formula  system  theory  remark  average Born effective charge of Al along the a axis [e]  mean Born effective charge Z*bb of Al [e]  mean Al Born charge Z* parallel to the c axis [e]  average Born effective charge of Ti along the a axis [e]  mean Born effective charge Z*bb of Ti [e]  mean Ti Born charge Z* parallel to the c axis [e]
rutile TiO2 with 1 Al for Ti and 1 F for O in 8 formula units  lowest arrangement found, (110) film at 0% biaxial strain, space group Cm, the ideal rutile cell's axes a ≤ b  PBEsol on r²SCAN+rVV10 geometries  not checked against measurements  3.59  3.59  3.85  5.77  5.77  6.90
rutile-type TiO2 with 2 substitutional Al on the Ti sublattice and 1 vacancy on the O sublattice per 16-formula-unit cell  lowest arrangement found, stress-free, space group Fmm2, the ideal rutile cell's axes a ≤ b  PBEsol on r²SCAN+rVV10 geometries  not checked against measurements  3.92  3.92  3.47  5.50  5.50  7.13
anatase TiO2 with 2 Al for Ti and 1 O vacancy in 8 formula units  lowest arrangement found, (001) film at +2% biaxial strain, space group P-1, the ideal anatase cell's axes a ≤ b  PBEsol on r²SCAN+rVV10 geometries  not checked against measurements  3.45  2.79  3.66  5.15  5.10  4.93